Within PBE+U, LiCoAsO4 (Pnma) is found to have a ΔEf of -1.82 eV atom⁻¹.
Within AM05, PtAu2NiSi4 (Pm) (remark: doubtful: it includes the strain energy of another functional's geometry) is found to have a ΔEf of -0.29 eV atom⁻¹.
Within rVV10, tetragonal MgSnS2 (P4/nmm, no. 129) is found to have a ΔEf of -0.84 eV atom⁻¹.
SrGeTeS6 (P-31m) was studied in PET-OMAD-S (machine-learned potential), where its ΔEf equals -0.34 eV atom⁻¹.
monoclinic ordered Mg0.75Cd0.25F2 (P2/m, no. 10) was studied in SevenNet-l3i5 (machine-learned potential), where its ΔEf equals -3.21 eV atom⁻¹.
In the lab, Ag3Sn (Pmmn) shows a formation enthalpy of -16.8 kJ/mol (298 K). Within DFT (LDA), hexagonal Ag3Sn (P-6m2, no. 187) is found to have a ΔEf of 0.09 eV atom⁻¹.
monoclinic HfZr2N3 (C2/c, no. 15) was studied in DFT-PBE (remark: doubtful: it includes the strain energy of another functional's geometry), where its ΔEf equals -1.93 eV atom⁻¹.
Within DFT-PBE, rhombohedral Os2HgZn4Ga (R-3m, no. 166) is found to have a ΔEf of 0.39 eV atom⁻¹.